| crystal | symmetry | system | functional | remark | result |
|---|---|---|---|---|---|
| Mo2SeS3 | P3m1 | (0001) plane strained biaxially by +1.6%, remaining dimensions unchanged | rev-vdW-DF2 | - | hole mass (harmonic mean over directions) 0.785 m_e; energy relative to the unstrained cell 7.034 meV/atom; mean in-plane stress, positive in tension 3.936 GPa |
| CsKGe2Br6 | Pm | -1% strain applied along the [100] axis | r²SCAN+D3(BJ) | doubtful | hole mass (harmonic mean over directions) 2.463 m_e |
| Ru4Ge3Si | R3 | - | LAK | doubtful: the gap is so narrow that the bands may be inverted | hole mass (harmonic mean over directions) 1.320 m_e |
| WSeS (tungsten sulfide selenide) | P-6m2 | -1.2% biaxial strain parallel to (0001) | GFN1-xTB (tight binding) | - | hole mass (harmonic mean over directions) 0.770 m_e; energy relative to the unstrained cell 3.655 meV/atom; mean in-plane stress, positive in tension -2.781 GPa |
| γ-magnesium dihydride | - | - | PBE | - | hole mass (harmonic mean over directions) 1.154 m_e |
| ZnHfO3 | R3c | - | optB88-vdW | - | hole mass (harmonic mean over directions) 2.442 m_e |
| VFeBi | F-43m | - | SCAN | - | hole mass (harmonic mean over directions) 1.029 m_e |
| Mg2HfTiO6 | P4/mmm | - | PBEsol+U | doubtful | hole mass (harmonic mean over directions) 1.587 m_e |